otherwise hydrogen-saturated 2×1 silicon (001) surface, band of the twist of SiH2 bonded to two Si (mixed with the rock of SiH3 bonded to Si; wag of SiH2 bonded to two Si; one mode per cell) at the reacting site after the step Si2H6(g) → Si2H5* + H* (at the two atoms of one dimer (bare Si and bare Si)), 2.4 nm² cell by rev-vdW-DF2 (remark: not checked against measurements; the product may have lower forms) => infrared intensity per cell for polarization perpendicular to the surface 5.0 km/mol
hydroxylated α-cristobalite SiO2(101) (single silanols, 4.9 OH/nm²), band of the Si-O stretch of OH bonded to Hf and Si (mixed with the motion of the slab's own bonds; one mode per cell) at the reacting site after the step Hf-O-H* + SiCl4 → Hf-O-SiCl3* + HCl (earlier: HfCl4 binds at O-H and loses Cl as HCl, then H2O replaces the grafted group's Cl with OH, releasing HCl (three times)), 1.6 nm² cell by DFT-PBEsol (remark: not checked against measurements; a dipole slope is far from the other methods'; the product may have lower forms) => infrared intensity per cell for polarization perpendicular to the surface 43 km/mol